First-principles data

According to optB88-vdW on rev-vdW-DF2 geometries, an ordered monolayer of the carboxylic acid C5H10O2 (R-COOH → RCOO* + ½ H2, R = butyl) on bare Cu(111) (5.21 molecules per nm², 2 per cell) (remark: this kind of calculation missed its lab check; such changes were mostly too negative; noisy by about 0.05 eV) has a WF shift vs. uncoated substrate of -0.99 eV.